Simulation summary

formula  symmetry  case  functional  remark  result
Hf₂Si₂O₅N₂ (amorphous)  -  reaction Si-N + HCl → Si-Cl + H-N of one molecule with one Si-N bond, single representative site, d(Si–N) = 1.72 Å, attacked Si coordination: 2 O + 2 N, leaving N coordination: 3 Si, ∠Si–N–Si = 109° and 128° to the breaking bond  transition-state theory on r2SCAN+rVV10  not checked against measurements; a learned potential made the glass; other bonds change too; includes the molecule's move from another atom, where it may react more easily; the attacked bond doesn't fully break; no tunnelling or back reaction  log10 of the frequency factor in s⁻¹ at 25 °C, zero-point term included 13.7; log10 of the frequency factor in s⁻¹ at 400 °C, zero-point term included 13.1; log10 of the frequency factor in s⁻¹ at 900 °C, zero-point term included 13.0
rutile (TiO₂)  -  Mo incorporated on the Ti sublattice, charge -1, spin 3/2, about D2h symmetry, nucleus: Ti with 6 O at 1.90 to 2.01 Å, 2.95 Å from the atom with the most spin, mean of 2 alike  HSE06 hybrid DFT  hardly checked against measurements for such a metal; much of the isotropic part may be the PAW potential's error; the orbital term is left out, and may be large  A_iso(⁴⁷Ti) -0.45 MHz
zircon-type HfSiO₄  -  Ti incorporated on the Hf sublattice, total magnetic moment 0 μB for q = 0 and 1 μB for q = -1  r2SCAN meta-GGA  -  mass-weighted structural difference ΔQ = (Σ mi ΔR_i²)^½ between charge states 0 and -1 1.45 amu^½ Å; largest shift in atomic position between the relaxed 0 and -1 charge states 0.09 Å
the reaction RhCl(PF3)2* → Rh(PF3)2* + Cl* on Rh(211) precovered with 7.9 O per nm²  -  1.78 nm² cell  rev-vdW-DF2  the barrier may be far too high, as the path may not begin at the reactant's lowest pose; the saddle has no imaginary mode on a rigid slab; the layer rearranges into a higher form than its reference, and a lower one may exist  r(Rh···Cl) of the scissile bond in the transition structure 3.89 Å; Q_ads^TS (Bader, net) -0.30 e; ZPE correction to Ea,fwd -0.01 eV
Co  P6₃/mmc, #194  B atoms randomly occupying interstitial sites, 3.1 per 100 host sites, ferromagnetic initial configuration  r2SCAN on PBEsol geometries  this functional tends to overestimate metals' moments  mean absolute value of the on-site magnetic moments mi 1.70 μ_B; maximum absolute atomic magnetic moment 1.85 μ_B
densified SiO₂ glass  -  reaction Si-O + NH3 → Si-NH2 + H-O of one molecule with one Si-O bond, at a typical Si–O–Si linkage of 137°, breaking bond 1.62 Å, target Si bonded to 4 O, leaving O to 2 Si  PBE0-D3(BJ) on r2SCAN+rVV10 geometries  the same calculation in r2SCAN+rVV10 missed its lab check on reaction energies; the glass is a bond-switching model; other bonds change too; the attacked bond doesn't fully break  energy of reaction from the separated gas molecule and glass, negative when energetically favored 1.45 eV
a-InGaZnO₄ (6.9 OH/nm²)  -  C atom (in a molecule with no bond to the surface; bonded to O and W; one of 6 alike) of intact adsorbed W(CO)6, surface concentration Γ = 0.86 nm⁻²  r2SCAN+rVV10  one small patch, and a learned potential made the glass; the surface is metastable, as it has a lower form  interatomic distance between bonded C and O atoms 1.14 Å; interatomic distance between bonded C and W atoms 2.07 Å; height relative to the topmost heavy atom of the surface before adsorption 2.0 Å
Si dangling bond backed by N_2O, with added Br, in the interface region of Si₄O₅N₂ on a Si(001) substrate  -  d_int = 1.9 Å (in a-Si₄O₅N₂, from interface #1)  HSE06 hybrid DFT  one site in one model; the site was built around H, so may be tight; a lower structure may be missing; not checked against measurements  E(products) − E(reactants) for passivation by atom exchange with molecular Br₂, with εF at silicon midgap -1.86 eV; energy change on passivation by HBr, giving off 1/2 H₂, with the Fermi level at the centre of the silicon band gap (negative if energy is released) -1.31 eV
amorphous In-Ga-Zn oxide (In:Ga:Zn = 2:3:1)  -  O atom (bonded to 1 In, 1 Ga and 1 Zn at 1.84 to 2.08 Å), defect-free, quenched sample 4  HSE06 on r2SCAN geometries  such values missed their lab check; a learned potential made the glass  ¹⁷O NMR quadrupolar coupling parameter C_Q 3.93 MHz
hydroxylated (11̄02) surface of α-Al₂O₃ at OH coverages of 4.1 nm⁻² (terminal) and 4.1 nm⁻² (bridging)  -  band of the O-H stretch of weakly hydrogen-bonded OH bonded to Al (one mode per cell) at the reacting site after the step O-H* + HfCl4 → O-HfCl3* + HCl, supercell cross-section 1.2 nm²  rev-vdW-DF2  not checked against measurements; the product may have lower forms  IR band intensity per simulation cell (electric field along the surface normal) 12 km/mol
amorphous indium gallium zinc oxide with an atomic ratio of In:Ga:Zn = 4:1:1  -  O atom (bonded to 2 In, 1 Ga and 1 Zn; 3.68 Å from the defect) at an O vacancy with one H 4.1 Å away (charge -1; as H on metal; the missing O was bonded to 3 In and 1 Ga; the metals nearest to the vacant site are In at 1.6 Å, In at 1.7 Å, In at 2.5 Å, In at 3.3 Å and In at 3.4 Å)  r2SCAN meta-GGA  not checked against measurements; a learned potential made the glass; it may ionize in a larger cell; metals trap two of the electrons, and in HSE06 such forms are almost never as stable as charge +1; without the cell's charged background, about 0.2 eV higher per unit of positive charge; with the core hole its sign may differ  initial-state O 1s binding energy relative to the average for oxygen in the defect-free film 0.23 eV; initial-state chemical shift of the O 1s XPS binding energy from the same atom's defect-free value 0.14 eV
(100)-oriented germanium (2x1 reconstruction, each dimer atom passivated by one hydrogen atom)  -  ordered monolayer of the alkene C8H3F5 (Ge-H* + R-CH=CH2 → Ge-CH2CH2R*, R = pentafluorophenyl), molecules packed at 3.13 per nm², 2 to a cell  r2SCAN+rVV10 on rev-vdW-DF2 geometries  this kind of calculation missed its lab check; such changes were mostly too negative  change in work function after coating, taken as the vacuum-level step with band bending neglected 0.59 eV
gas-phase dissociation La(NH2)(OiPr)2⁻ → La(OiPr)2⁻ + NH2  -  -  ωB97M-V//ωB97X-D3(BJ)  not checked against measurements  energy change on dissociation at 0 K 3.57 eV
the second intermediate in the aqueous cleavage of the Sn-O bond of Sn(CH3)(OH)2-OSn(OH)2CH3 (a cluster model of a tin-oxo resist) by oxalic acid  -  3 further explicit waters, etchant at 1 mol/L, a path on which the metal first binds the new group; at this point: with the bond whole and a new group other than water on the metal  ωB97M-V/SMD//B3LYP-D4  -  WBI of the Sn–O bond to the leaving group 0.39; net atomic charge of the leaving O from IAO population analysis -0.83 e
fivefold-coordinated site on GaF₃(011̄2)  -  ligand transfer F* + In(CH3)3 → CH3* + InF(CH3)2, which hands CH3 to a top Ga atom (originally bonded to 5 F), 2.01 nm^2 surface supercell  r2SCAN+rVV10  other bonds change too  interatomic C-Ga distance in the activated complex (bond made by the reaction) 2.16 Å; interatomic In-F distance in the activated complex (bond made by the reaction) 2.18 Å; In-C separation at the saddle point (bond broken in the reaction) 2.36 Å; ω_imag at the TS, lower bound on its absolute value 219 cm^-1
Cl on O's site in amorphous Ga-Zn oxide (Ga:Zn = 2:1)  -  -  DD-PBE0  a learned potential made the glass; not checked against measurements  site-to-site spread (1σ) in the reaction energy of filling V_O from ½Cl₂ (empty q = 0, filled q = +1, EF at the CBM) 0.37 eV; site-to-site spread (1σ) in the reaction energy of filling V_O from ½Cl₂ (empty q = +2, filled q = +1, EF at the CBM) 0.19 eV
4H-SiC  P63mc  vacancy of Si next to interstitial O, on the hexagonal site of Si, net spin 0 μB at charge 0 and 1 μB at charge -1  HISS  the same atoms are lower as another defect; the spin is unsure; may be a broken-symmetry spin state; other motions may carry the capture; such barriers missed their lab check, and real ones can be far lower  Marcus barrier height for electron trapping at the defect with charge 0 0.17 eV
surface Al(C₂H₅)₃ splitting into Al(C₂H₅)₂ and C₂H₅, all adsorbed, on Al/Sc-terminated Al₃Sc(111) precovered with 6.9 Br per nm²  -  cell cross-section 1.16 nm^2  rev-vdW-DF2  this method missed its lab check on clean surfaces' barriers; it binds differently on the clean surface  ΔETS relative to the clean surface (gas-phase reference for both) 1.75 eV
gallium nitride (GaN)  -  complex formed by Sc incorporated on the Ga sublattice and H in an interstitial position, charge -1, atom: Ga with 1 H at 1.85 Å and 4 N at 1.95 to 2.02 Å, 1.9 Å from the defect  HSE06 ΔSCF on r2SCAN geometries  such values missed their lab check, which had only other elements  Ga 2p core-level shift (CLS) referenced to the ideal bulk crystal -0.71 eV
Si on Ga's site with added H near the interface of Al2O3 on Al0.25Ga0.75N(0001)  -  3.4 Å deep in Al₀.₂₅Ga₀.₇₅N, interface 1, Ga-face (0001) Al₀.₂₅Ga₀.₇₅N/Al₂O₃  r2SCAN meta-GGA  one site in one model; shallow levels aren't counted; the passivant doesn't stay bonded at the defect  thermodynamically stable charge state for EF at the Al₀.₂₅Ga₀.₇₅N valence band maximum 2 e; favored charge state under n-type-limit conditions, EF = EC of Al₀.₂₅Ga₀.₇₅N 0.00 e
amorphous In-Ga oxide (In:Ga = 3:1)  -  In atom (bonded to 6 O at 2.14 to 2.29 Å), defect-free, quenched sample 7  HSE06 on r2SCAN geometries  such values missed their lab check, which had only other elements; a learned potential made the glass; the sign means little, as η is near 1  ¹¹⁵In C_Q 159 MHz
Ru  P63/mmc  cleavage through a sheet of Cr on Ru sites in the (0001) plane, 3.95 Cr per nm² or 1 per 4 primitive cells of the plane, neutral cell, cut between atomic planes 2.13 Å apart, with Cr in the crystal before cleaving  r2SCAN meta-GGA  r2SCAN probably overstates the clean faces' magnetism  Cr Bader charge 0.85 e; nearest Cr–Ru separation 2.631 Å; local magnetic moment on Cr 2.01 μ_B
C/Ir(110) (single adatom)  -  -  DFT (PBEsol)  not checked against measurements  Ead, free-atom reference (negative for exothermic adsorption) -8.052 eV
freestanding (111)-oriented HfO₂ thin film 10 cation layers thick, cut from the ferroelectric orthorhombic Pca2_1 phase  -  polar along c, F⁻ addition (positive face) paired with O-to-F exchange (negative face), 1 of each per cell, in-plane area 45 Å²  r2SCAN+rVV10  not checked against measurements  cation layer 7–8 spacing (numbering from the +P face) 2.938 Å; cation layer 8–9 spacing (numbering from the +P face) 2.944 Å; cation layer 9–10 spacing (numbering from the +P face) 2.927 Å